DFT-PBEsol run on L21 TiNi2Ga finished: bulk modulus K = 186 GPa
BEEF-vdW run on PSe2S3F (P1) (remark: doubtful: it relaxed to a cell whose proportions differ from the given one's by over 8%) finished: formation energy = -0.41 eV/atom